First-principles data

an adlayer of cod on Al/Cu-terminated θ-CuAl2(101) (1.88 nm² cell, cod: 1,5-cyclooctadiene) was studied in rev-vdW-DF2 (remark: not checked against measurements; the surface itself rearranges; a forced packing, past saturation), where its average adsorption energy per adsorbate at a coverage of 3.7 nm⁻² (negative if bound) equals -0.33 eV.